Computed values

Within DFT-LDA, a neutral germanium monovacancy (site 3 of 3) in Sn$_2$Ge$_3$Si$_7$ [#6] (24-atom cell) is found to have a calculated HOMO-LUMO gap of 0.000 eV.